First-principles data

- (100)-oriented ordered Hg0.5Zn0.5Se surface (Pna21, #33), 14.3 Å thin film: PBEsol ionization potential (IP) 5.5 eV